DFT results

- triclinic In$_{2}$Si$_{2}$S$_{3}$O$_{3}$ [P1], +1% uniaxial strain along [001]: HSE06 theoretical lowest direct bandgap 2.870 eV, elastic strain energy 0.533 meV per atom, axial stress under uniaxial loading (tensile positive) 0.965 GPa
- rhombohedral NaSbSSe [R3m], on the lattice of NaIrSSe: r2SCAN nearest-neighbor distance averaged over all atoms 2.660 Å, avg. NN distance at the Sb site (6 neighbors) 2.688 Å
- rhombohedral Cu$_{4}$Ni$_{2}$Sn$_{3}$Sb$_{3}$ (copper nickel tin antimonide) [R32]: HSE06 longitudinal acoustic velocity (polycrystalline average) 4.125 km s⁻¹, S-wave velocity of the polycrystalline material 2.039 km s⁻¹, elastic Debye temperature θ$_{D}$ 258.8 K
- cubic YLaPdCu intermetallic [F$\bar{4}$3m], on the lattice of YScPdCu: MS1 electronic density of states near the Fermi level (within about 0.2 eV) 0.659 states/eV per atom, mean carrier speed at the Fermi energy 4.671 10⁵ m/s
- NaGaTe2 (sodium gallium telluride) [I4/mcm, No. 140]: r2SCAN formation energy from the elements -0.7 eV/atom
- CsSbCl6 [R-3], +1.2% biaxial strain in the (0001) plane: WC elastic strain energy -0.442 meV per atom, direction-averaged in-plane stress σ$_{ip}$ (positive for tension) 0.094 GPa
- Ga3BP4 [R3m]: GFN1-xTB (tight binding) lowest zone-center optical phonon frequency (negative if imaginary) 59.62 1/cm
- rhombohedral ordered Cd$_{0.6}$Hg$_{0.4}$Te [R3m]: r2SCAN average volume per atom 35 Å^3/atom
- hexagonal SrCuPb intermetallic [P6$_{3}$/mmc]: PBEsol (remark: without LO-TO splitting) maximum zone-center phonon frequency (no LO-TO splitting) 154 1/cm
- rhombohedral CaMgBiCl (calcium magnesium bismuth chloride) [R$\bar{3}$m]: HSE06+D3 lowest zone-center optical phonon frequency (negative if imaginary) 49.31 1/cm
- tetragonal ZrGeO$_{4}$ [I4$_{1}$/amd]: LDA ε$_{∞}$ (isotropic average) 4.497, direction-averaged n(0) 2.121, signed birefringence (n$_{ε}$ − n$_{ω}$) 0.094
- trigonal HfZrO (hafnium zirconium oxide) [P3m1]: HSE06 bulk elastic modulus 183 GPa
- monoclinic ordered W$_{0.5}$Mo$_{0.5}$Al [Pm]: TM (remark: doubtful) mean carrier speed at the Fermi energy 4.813 10⁵ m/s
- SnGeS4 [I-4]: r2SCAN m$_{e}$* 0.42 m0
- monoclinic AlIn$_{3}$P$_{3}$Sb [Pm], +2.4% uniaxial strain along [100]: TASK theoretical lowest direct bandgap 1.137 eV
- InYSn2 [P4/mmm]: PBEsol average volume per atom 25 Å^3/atom